Relaxed structures from a DFT study of an ordered monolayer of the phosphonic acid C2H7O3P (R-PO(OH)2 → RPO3H* + ½ H2, R = ethyl) on bare NiAl(110)

They can include metastable forms, forms that only their symmetry keeps from distorting, and reference structures, such as a clean host or a free molecule. Many lattices were held, and may come from another functional. Learned potentials proposed many of the starting structures, and made any amorphous part.

A slab (8 Al, 2 C, 6 H, 8 Ni, 3 O and 1 P atoms), relaxed in rev-vdW-DF2 with the first 8 atoms held:
28
Lattice="-2.8575 4.0411 0 -2.8575 -4.0411 0 0 0 30" pbc="T T F"
Ni -2.857 -2.02 1
Al -4.286 0 1
Al -1.429 0 1
Ni -2.857 2.021 1
Al -1.429 -2.021 3.021
Ni -2.857 0 3.021
Ni 0 0 3.021
Al -1.429 2.021 3.021
Al -4.285 0.001 5.023
Al -1.431 0.002 5.006
Ni -2.857 -2.02 5.111
Ni -2.857 2.023 5.055
Ni -2.839 0.013 6.891
Ni -0.018 0 6.889
Al -4.266 2.02 7.381
Al -1.447 2.039 7.389
O -1.574 -2.066 9.258
O -4.141 -1.954 9.293
H -2.612 3.556 9.92
P -2.854 -2.324 10.068
O -2.884 -3.833 10.575
H -2.725 -0.338 11.3
C -2.832 -1.394 11.604
H -3.83 -1.499 12.062
H -3.592 2.288 12.079
C -1.719 -1.821 12.566
H -4.727 1.186 12.908
H -1.703 -1.164 13.448

A slab (8 Al, 2 C, 6 H, 8 Ni, 3 O and 1 P atoms), relaxed in rev-vdW-DF2 with the first 8 atoms held:
28
Lattice="-2.8575 4.0411 0 -2.8575 -4.0411 0 0 0 30" pbc="T T F"
Ni -2.857 -2.02 1
Al -4.286 0 1
Al -1.429 0 1
Ni -2.857 2.021 1
Al -1.429 -2.021 3.021
Ni -2.857 0 3.021
Ni 0 0 3.021
Al -1.429 2.021 3.021
Al -4.288 -0.004 4.989
Al -1.427 -0.001 5.039
Ni -2.856 -2.023 5.125
Ni -2.858 2.017 5.051
Ni -5.662 -0.019 6.892
Ni -2.912 -0.003 6.888
Al -4.266 2.034 7.353
Al -1.449 1.971 7.406
O -1.581 -1.858 9.207
O -4.119 -2.177 9.346
H -2.471 0.557 9.868
P -2.844 -1.637 10.047
O -3.015 -0.096 10.391
H -2.713 3.635 10.968
C -2.621 -2.374 11.68
C -0.162 0.2 11.834
H -1.249 0.113 11.948
H -4.401 1.802 11.875
H -3.163 -1.736 12.398
H -5.405 -0.223 12.736

A slab (8 Al, 2 C, 6 H, 8 Ni, 3 O and 1 P atoms), relaxed in rev-vdW-DF2 with the first 8 atoms held:
28
Lattice="-2.8575 4.0411 0 -2.8575 -4.0411 0 0 0 30" pbc="T T F"
Ni -2.857 -2.02 1
Al -4.286 0 1
Al -1.429 0 1
Ni -2.857 2.021 1
Al -1.429 -2.021 3.021
Ni -2.857 0 3.021
Ni 0 0 3.021
Al -1.429 2.021 3.021
Al -1.424 0.001 4.928
Ni -2.858 -2.017 5.111
Al -4.292 0.001 5.097
Ni -2.859 2.019 5.117
Ni -2.667 0.004 6.879
Ni -0.195 0.004 6.893
Al -4.287 -1.906 7.348
Al -4.289 1.915 7.338
O -4.342 -1.294 9.121
O -4.331 1.309 9.109
H -1.852 -0.019 9.357
P -3.954 0.01 9.847
O -2.396 0 10.2
H -0.116 0.081 11.249
C -4.747 0.036 11.454
H -1.807 1.932 11.837
H -4.467 0.993 11.927
C -4.396 -1.166 12.337
H -3.319 -1.191 12.561
H -2.083 2.932 13.291

A slab (20 Al, 4 C, 12 H, 20 Ni, 6 O and 2 P atoms), relaxed in rev-vdW-DF2 with the first 20 atoms held:
64
Lattice="-8.5724 8.0821 0 -2.8575 -4.0411 0 0 0 30" pbc="T T F"
Ni -2.857 -2.02 1
Al -4.286 0 1
Al -1.429 0 1
Ni -8.572 2.021 1
Ni -5.715 2.021 1
Ni -2.858 2.021 1
Al -10.001 4.041 1
Al -7.144 4.041 1
Al -4.286 4.041 1
Ni -8.572 6.062 1
Al -4.286 -2.021 3.021
Al -1.429 -2.021 3.021
Ni -5.715 0 3.021
Ni -2.857 0 3.021
Ni 0 0 3.021
Al -7.144 2.021 3.021
Al -4.286 2.021 3.021
Ni -8.572 4.041 3.021
Ni -5.715 4.041 3.021
Al -7.144 6.062 3.021
Ni -2.869 -2.025 5.04
Al -7.147 0.004 5.036
Al -4.3 -0.009 5.029
Al -1.448 -0.005 5.013
Ni -8.574 2.021 5.037
Ni -5.696 2.021 5.035
Al -7.123 4.041 5.017
Ni -2.872 2.019 5.119
Al -9.985 4.046 5.052
Ni -8.562 6.066 5.14
Ni -5.721 -0.012 6.93
Ni -2.885 -0.012 6.903
Ni -0.049 0.01 6.878
Ni -5.713 4.045 6.948
Ni -8.491 4.052 6.911
Al -7.126 2.011 7.175
Al -1.467 -2.042 7.336
Al -4.284 -2.032 7.408
Al -4.33 2.01 7.421
Al -7.079 6.103 7.385
O -9.867 6.028 9.199
O -7.313 6.292 9.223
O -4.427 -2.118 9.332
O -4.139 1.949 9.327
H -5.251 0.456 9.865
H -3.334 -3.558 10.043
P -8.622 6.388 10.027
P -2.852 2.32 10.104
O -5.673 -0.185 10.499
O -0.217 -0.246 10.67
H -8.512 4.284 11.021
C -8.502 5.303 11.448
H -2.853 0.41 11.468
C -2.905 1.489 11.695
H -6.338 5.425 11.687
H -9.43 5.416 12.034
H -3.906 1.681 12.117
H -3.657 -2.28 12.219
C -7.247 5.542 12.295
C -4.652 -2.125 12.661
H -7.246 6.553 12.73
H -4.754 -1.064 12.931
H -7.203 4.817 13.121
H -1.847 1.319 13.583

A slab (20 Al, 4 C, 12 H, 20 Ni, 6 O and 2 P atoms), relaxed in rev-vdW-DF2 with the first 20 atoms held:
64
Lattice="-8.5724 8.0821 0 -2.8575 -4.0411 0 0 0 30" pbc="T T F"
Ni -2.857 -2.02 1
Al -4.286 0 1
Al -1.429 0 1
Ni -8.572 2.021 1
Ni -5.715 2.021 1
Ni -2.858 2.021 1
Al -10.001 4.041 1
Al -7.144 4.041 1
Al -4.286 4.041 1
Ni -8.572 6.062 1
Al -4.286 -2.021 3.021
Al -1.429 -2.021 3.021
Ni -5.715 0 3.021
Ni -2.857 0 3.021
Ni 0 0 3.021
Al -7.144 2.021 3.021
Al -4.286 2.021 3.021
Ni -8.572 4.041 3.021
Ni -5.715 4.041 3.021
Al -7.144 6.062 3.021
Al -7.133 -0.002 5.016
Al -4.282 0.006 5.04
Al -1.441 -0.008 5.022
Ni -5.724 2.02 5.036
Ni -2.836 2.025 5.038
Al -10.018 4.035 5.029
Al -7.131 4.048 5.039
Ni -8.583 6.056 5.038
Ni -2.866 -2.026 5.127
Ni -8.567 2.028 5.138
Ni -5.724 0.006 6.931
Ni -2.84 -0.006 6.929
Ni -0.047 -0.022 6.914
Ni -8.588 4.055 6.888
Ni -5.666 4.054 6.909
Al -4.277 2.013 7.165
Al -4.333 -2.013 7.405
Al -7.083 2.051 7.375
Al -10.002 6.03 7.417
Al -7.175 6.059 7.38
O -7.274 2.154 9.219
O -4.146 -1.939 9.269
O -6.972 6.101 9.256
O -1.587 -2.199 9.372
H -0.402 -0.532 9.888
H -8.943 4.543 10.049
P -2.948 -2.387 10.111
P -8.546 2.364 10.059
H -5.659 3.459 10.477
O -0.256 0.148 10.594
O -8.596 3.836 10.656
H -6.869 -0.016 10.822
C -5.036 3.976 11.222
H -2.804 -0.426 11.386
C -8.431 1.339 11.529
C -2.934 -1.487 11.662
H -6.584 5.341 11.97
H -3.949 -1.593 12.083
H -5.024 3.37 12.141
H -7.777 1.876 12.236
H -9.423 6.262 12.234
C -1.859 -1.947 12.653
H -10.563 5.076 12.918
H -1.918 -1.35 13.575

A slab (20 Al, 4 C, 12 H, 20 Ni, 6 O and 2 P atoms), relaxed in rev-vdW-DF2 with the first 20 atoms held:
64
Lattice="2.8575 8.0821 0 -5.7149 4.0411 0 0 0 30" pbc="T T F"
Ni -2.857 2.021 1
Ni 0 2.021 1
Al -4.286 4.041 1
Al -1.429 4.041 1
Al 1.429 4.041 1
Ni -2.857 6.062 1
Ni 0 6.062 1
Al -1.429 8.082 1
Al 1.429 8.082 1
Ni -2.858 10.103 1
Ni 0 0 3.021
Al -1.429 2.021 3.021
Ni -2.857 4.041 3.021
Ni 0 4.041 3.021
Al -4.286 6.062 3.021
Al -1.429 6.062 3.021
Al 1.429 6.062 3.021
Ni -2.857 8.082 3.021
Ni 0 8.082 3.021
Al -1.429 10.103 3.021
Al -4.294 4.048 5.019
Al -1.472 4.05 5.005
Ni 0.026 6.049 5.03
Ni -2.883 6.082 5.015
Al -1.397 8.076 4.985
Al 1.446 8.084 5.045
Ni -0.002 2.031 5.117
Al 1.429 4.048 5.058
Ni -2.842 10.101 5.094
Ni -0.014 10.108 5.149
Ni -0.107 4.045 6.859
Ni -2.929 4.098 6.947
Ni 0.006 8.045 6.911
Ni -2.74 8.113 6.859
Ni -5.662 4.033 6.954
Al -1.451 6.064 7.133
Al -1.416 1.995 7.292
Al -4.258 6.135 7.432
Al 1.417 6.057 7.381
Al -1.431 10.107 7.445
O -1.483 1.969 9.147
O 1.322 5.425 9.133
O -4.32 6.866 9.175
O -1.18 9.956 9.332
H -3.041 4.371 9.4
P -2.719 2.306 9.988
P 1.28 4.136 9.977
O -2.758 3.902 10.247
H -1.676 6.933 10.335
H -0.917 4.211 10.407
O -0.041 4.153 10.866
H 0.661 7.636 10.865
H -2.599 9.17 11.053
H 2.17 8.509 11.178
C -2.228 7.029 11.284
C -3.157 8.243 11.255
H -2.788 6.098 11.446
C 1.147 8.349 11.547
C 0.39 9.685 11.623
H -1.493 7.128 12.097
H -0.595 9.582 12.106
H -1.895 2.349 12.2
H -3.686 8.366 12.213
H 1.197 7.891 12.546

A slab (20 Al, 4 C, 12 H, 20 Ni, 6 O and 2 P atoms), relaxed in rev-vdW-DF2 with the first 20 atoms held:
64
Lattice="-8.5724 8.0821 0 -2.8575 -4.0411 0 0 0 30" pbc="T T F"
Ni -2.857 -2.02 1
Al -4.286 0 1
Al -1.429 0 1
Ni -8.572 2.021 1
Ni -5.715 2.021 1
Ni -2.858 2.021 1
Al -10.001 4.041 1
Al -7.144 4.041 1
Al -4.286 4.041 1
Ni -8.572 6.062 1
Al -4.286 -2.021 3.021
Al -1.429 -2.021 3.021
Ni -5.715 0 3.021
Ni -2.857 0 3.021
Ni 0 0 3.021
Al -7.144 2.021 3.021
Al -4.286 2.021 3.021
Ni -8.572 4.041 3.021
Ni -5.715 4.041 3.021
Al -7.144 6.062 3.021
Ni -2.827 -2.012 5.04
Al -4.23 0.017 4.976
Al -1.434 0.017 5.029
Al -10.013 4.027 5.043
Al -7.19 4.022 4.97
Al -7.141 0.012 5.125
Ni -8.602 1.987 5.071
Ni -5.712 2.025 5.145
Ni -2.845 2.06 5.053
Ni -8.594 6.059 5.124
Ni -0.034 -0.007 6.918
Ni -5.468 0.054 6.886
Ni -8.571 4.015 6.921
Ni -5.954 4.032 6.88
Ni -2.845 0.029 6.969
Al -4.247 -2.028 7.169
Al -7.193 1.946 7.338
Al -4.213 2.128 7.304
Al -1.478 -2.036 7.398
Al -7.172 6.098 7.426
O -7.148 1.314 9.102
O -4.327 2.755 9.051
O -9.892 5.958 9.265
O -7.333 6.193 9.346
H -4.692 0.024 9.528
P -6.843 -0.006 9.838
H -8.949 3.562 9.965
P -8.617 5.753 10.094
O -5.316 -0.034 10.302
H -2.902 -3.476 10.643
O -8.515 4.229 10.563
H -1.697 0.023 10.992
H -5.969 3.921 11.056
C -0.667 0.033 11.378
C -4.912 3.984 11.369
C -8.737 6.684 11.627
H -7.752 2.087 11.789
H -4.662 3.026 11.855
H -7.738 6.676 12.096
H -0.656 0.605 12.319
C -7.523 1.138 12.295
H -9.42 6.13 12.291
H -6.475 1.171 12.627
H -8.16 1.062 13.189
